{"formula": "SrPdGe3", "sg": "I4mm", "xc": "r2SCAN meta-GGA", "density of states within about 0.2 eV of the Fermi level [states/eV per atom]": 0.364, "shear modulus (Hill average) [GPa]": 33.43, "Young's modulus (Hill average) [GPa]": 88.01, "elastic constant C11 [GPa]": 116.9, "elastic constant C12 [GPa]": 58.63, "elastic constant C13 [GPa]": 60.99}
{"formula": "Y2Ni3InGe4", "sg": "P-4m2", "xc": "GGA-PBEsol", "remark": "doubtful", "density of states within about 0.2 eV of the Fermi level [states/eV per atom]": 0.332}
{"formula": "rhombohedral C3 Hf2 N1 Zr2", "sg": "R3̄m, #166", "case": "on the lattice of Zr2Ti2C3N", "xc": "TPSS", "density of states within about 0.2 eV of the Fermi level [states/eV per atom]": 0.146}
{"formula": "hexagonal As1 Pt1", "sg": "P6₃/mmc, #194", "xc": "HSE06 hybrid DFT", "density of states within about 0.2 eV of the Fermi level [states/eV per atom]": 0.392, "mean Fermi velocity [10⁵ m/s]": 7.816}
{"formula": "rhombohedral Te2 V1", "sg": "R3m, #160", "case": "at 0.5 GPa", "xc": "rev-vdW-DF2", "density of states within about 0.2 eV of the Fermi level [states/eV per atom]": 0.505, "mean Fermi velocity [10⁵ m/s]": 2.464, "spin polarisation near the Fermi level [%]": -47.57, "largest spin moment on one atom [μB]": 0.826}
{"formula": "cubic Ag1 Hf1 Rh1 Sn1", "sg": "F4̄3m, #216", "case": "on the lattice of TiRhAgSn", "xc": "r²SCAN+SOC", "density of states within about 0.2 eV of the Fermi level [states/eV per atom]": 0.216}
{"formula": "orthorhombic Co1 Hf1 Mn1 Pt1", "sg": "Pmmm, #47", "case": "+1% biaxial strain in the (001) plane", "xc": "GGA-PBEsol", "density of states within about 0.2 eV of the Fermi level [states/eV per atom]": 0.642, "mean Fermi velocity [10⁵ m/s]": 3.525, "spin polarisation near the Fermi level [%]": -63.96, "largest spin moment on one atom [μB]": 3.145, "energy relative to the unstrained cell [meV/atom]": 2.389, "mean in-plane stress, positive in tension [GPa]": 2.594}
{"formula": "tetragonal Al4 Co1 La2 Ru3", "sg": "P4̄m2, #115", "case": "on the lattice of La2Ru3CoGa4", "xc": "r2SCAN meta-GGA", "density of states within about 0.2 eV of the Fermi level [states/eV per atom]": 0.446, "shear modulus (Hill average) [GPa]": 29.64, "Young's modulus (Hill average) [GPa]": 81.71, "elastic constant C11 [GPa]": 171.0, "elastic constant C12 [GPa]": 109.8, "elastic constant C13 [GPa]": 75.21}
{"formula": "monoclinic Ag1 Ni1 Pt2 Si4", "sg": "Pm, #6", "case": "+3% biaxial strain in the (001) plane, other dimensions held", "xc": "SCAN", "density of states within about 0.2 eV of the Fermi level [states/eV per atom]": 0.327}
{"formula": "orthorhombic Fe4 Mn1 Pt3", "sg": "Pmmm, #47", "xc": "r2SCAN meta-GGA", "density of states within about 0.2 eV of the Fermi level [states/eV per atom]": 0.564, "spin polarisation near the Fermi level [%]": -48.45, "shear modulus (Hill average) [GPa]": 60.81, "Young's modulus (Hill average) [GPa]": 164.5, "largest spin moment on one atom [μB]": 3.883, "Poisson's ratio (Hill average)": 0.352}
{"formula": "orthorhombic Hg1 S2 Sn1", "sg": "Amm2, #38", "xc": "r²SCAN+rVV10", "density of states within about 0.2 eV of the Fermi level [states/eV per atom]": 0.364, "mean Fermi velocity [10⁵ m/s]": 7.188}
{"formula": "ZrPt2Ni", "sg": "I4/mmm", "xc": "HSE06 hybrid DFT", "density of states within about 0.2 eV of the Fermi level [states/eV per atom]": 0.309, "mean Fermi velocity [10⁵ m/s]": 5.928, "shear modulus (Hill average) [GPa]": 94.80, "Young's modulus (Hill average) [GPa]": 248.9, "elastic constant C11 [GPa]": 296.0, "elastic constant C12 [GPa]": 184.1}
{"formula": "tetragonal Ag1 Co4 Ir1", "sg": "P4/mmm, #123", "xc": "DFT-LDA", "density of states within about 0.2 eV of the Fermi level [states/eV per atom]": 1.380, "spin polarisation near the Fermi level [%]": -35.03, "largest spin moment on one atom [μB]": 1.673}
{"formula": "Ca2WInO6", "sg": "Fm-3m", "case": "at 4 GPa", "xc": "GGA-PBEsol", "remark": "doubtful: the average over energy may be far from the value at the Fermi level itself, and can even change the other way", "density of states within about 0.2 eV of the Fermi level [states/eV per atom]": 0.698}
{"formula": "monoclinic Cr1 Pt6 Ru2", "sg": "C2/m, #12", "case": "on the lattice of CrRu2Rh6", "xc": "HSE06 hybrid DFT", "density of states within about 0.2 eV of the Fermi level [states/eV per atom]": 0.749}
{"formula": "Mo2Se", "sg": "P-3m1", "case": "on the lattice of Bi2Se", "xc": "rev-vdW-DF2", "density of states within about 0.2 eV of the Fermi level [states/eV per atom]": 1.250}
{"formula": "rhombohedral C1 O1 Zr3", "sg": "R3̄, #148", "case": "on the lattice of Zr3NO", "xc": "MS0", "density of states within about 0.2 eV of the Fermi level [states/eV per atom]": 0.399}
{"formula": "cubic Ge1 N1 Y3", "sg": "Pm3̄m, #221", "case": "on the lattice of La3GeN", "xc": "HSE06 hybrid DFT", "density of states within about 0.2 eV of the Fermi level [states/eV per atom]": 0.568}
{"formula": "YWO4", "sg": "Cmmm", "case": "+3% biaxial strain in the (010) plane", "xc": "rSCAN", "density of states within about 0.2 eV of the Fermi level [states/eV per atom]": 0.425}
{"formula": "hexagonal As1 Au1 O2 V4", "sg": "P6̄m2, #187", "case": "on the lattice of Ti4AuAsO2", "xc": "DFT-LDA", "density of states within about 0.2 eV of the Fermi level [states/eV per atom]": 1.124}
{"formula": "trigonal C1 Hf6 N2", "sg": "P3̄1m, #162", "case": "-1% biaxial strain in the (10-10) plane", "xc": "r²SCAN+SOC", "density of states within about 0.2 eV of the Fermi level [states/eV per atom]": 0.780, "energy relative to the unstrained cell [meV/atom]": 4.064, "mean in-plane stress, positive in tension [GPa]": -4.212}
{"formula": "orthorhombic Fe3 Ni1", "sg": "Immm, #71", "xc": "mBEEF", "density of states within about 0.2 eV of the Fermi level [states/eV per atom]": 0.768, "mean Fermi velocity [10⁵ m/s]": 3.419, "spin polarisation near the Fermi level [%]": -63.72, "largest spin moment on one atom [μB]": 2.805}
{"formula": "tetragonal Co1 Ge1 Ni2", "sg": "P4/mmm, #123", "xc": "r²SCAN+rVV10", "density of states within about 0.2 eV of the Fermi level [states/eV per atom]": 0.638, "mean Fermi velocity [10⁵ m/s]": 3.112, "spin polarisation near the Fermi level [%]": -13.95, "largest spin moment on one atom [μB]": 1.781}
{"formula": "B11 TiAg", "case": "+1.6% uniaxial strain along [110], other dimensions held", "xc": "LAK", "density of states within about 0.2 eV of the Fermi level [states/eV per atom]": 0.365}
{"formula": "rhombohedral C1 Gd2", "sg": "R3̄m, #166", "case": "-3% uniaxial strain along [0001], other dimensions held", "xc": "GGA-PBEsol", "density of states within about 0.2 eV of the Fermi level [states/eV per atom]": 0.622, "mean Fermi velocity [10⁵ m/s]": 2.974, "spin polarisation near the Fermi level [%]": -6.75, "largest spin moment on one atom [μB]": 7.085, "energy relative to the unstrained cell [meV/atom]": 4.356, "uniaxial stress, positive in tension [GPa]": -2.340}
{"formula": "rhombohedral Al3 Co1 W2", "sg": "R3̄m, #166", "case": "-1.5% biaxial strain in the (0001) plane", "xc": "BLYP", "density of states within about 0.2 eV of the Fermi level [states/eV per atom]": 0.302}
{"formula": "tetragonal Co4 Cu3", "sg": "I4/mmm, #139", "case": "-2% uniaxial strain along [100]", "xc": "r2SCAN meta-GGA", "density of states within about 0.2 eV of the Fermi level [states/eV per atom]": 0.629, "spin polarisation near the Fermi level [%]": -59.32, "largest spin moment on one atom [μB]": 1.791}
{"formula": "orthorhombic As1 Mo1 P1 Ta1", "sg": "Imm2, #44", "case": "+1.5% uniaxial strain along [100]", "xc": "r2SCAN meta-GGA", "density of states within about 0.2 eV of the Fermi level [states/eV per atom]": 0.357, "mean Fermi velocity [10⁵ m/s]": 5.066, "energy relative to the unstrained cell [meV/atom]": 3.137, "uniaxial stress, positive in tension [GPa]": 4.212}
{"formula": "orthorhombic Si1 Ti1", "sg": "Cmmm, #65", "case": "+0.5% uniaxial strain along [001]", "xc": "HSE06 hybrid DFT", "density of states within about 0.2 eV of the Fermi level [states/eV per atom]": 0.396, "mean Fermi velocity [10⁵ m/s]": 5.443, "energy relative to the unstrained cell [meV/atom]": 0.224, "uniaxial stress, positive in tension [GPa]": 0.614}
{"formula": "Hf1 S6 Ta1 Zr1", "case": "freestanding sheet, -1.2% biaxial strain in its plane", "xc": "r²SCAN+rVV10", "density of states within about 0.2 eV of the Fermi level [states/eV per atom]": 0.308}
{"formula": "cubic Ir4 Mg1 Sc1", "sg": "F4̄3m, #216", "xc": "GGA-PBEsol", "density of states within about 0.2 eV of the Fermi level [states/eV per atom]": 0.893}
{"formula": "monoclinic Pt1 Se4 Zr1", "sg": "P2/m, #10", "xc": "vdW-DF-C09", "density of states within about 0.2 eV of the Fermi level [states/eV per atom]": 0.106}